Rb2AsP2 in Fmmm / r²SCAN+rVV10 / electrons per atom (filled shells, Rb 4p): 6.0 / band centre from the valence band top (filled shells, Rb 4p): -12.12 eV / electrons per atom (filled shells, As 4s): 1.7 / band centre from the valence band top (filled shells, As 4s): -11.08 eV / electrons per atom (filled shells, As 4p): 3.7 / band centre from the valence band top (filled shells, As 4p): -3.32 eV
TiNb2Ga4 in I4/mmm / DFT-r2SCAN / electrons per atom (filled shells, Ti 3d): 2.8 / band centre from the Fermi level (filled shells, Ti 3d): -1.35 eV / electrons per atom (filled shells, Nb 4d): 4.4 / band centre from the Fermi level (filled shells, Nb 4d): -2.41 eV / electrons per atom (filled shells, Ga 4s): 1.0 / band centre from the Fermi level (filled shells, Ga 4s): -7.18 eV
RbTlB2Br8 in R-3 / r²SCAN+rVV10 / electrons per atom (filled shells, Rb 4p): 6.0 / band centre from the valence band top (filled shells, Rb 4p): -9.48 eV / electrons per atom (filled shells, Tl 6s): 2.0 / band centre from the valence band top (filled shells, Tl 6s): -3.06 eV / electrons per atom (filled shells, Tl 6p): 0.7 / electrons per atom (filled shells, B 2p): 2.2
C14H12Br2CoO6 in C2/c / r²SCAN+rVV10 / electrons per atom (filled shells, O 2p): 4.8 / band centre from the valence band top (filled shells, O 2p): -5.43 eV / electrons per atom (filled shells, Br 4p): 5.0 / band centre from the valence band top (filled shells, Br 4p): -3.43 eV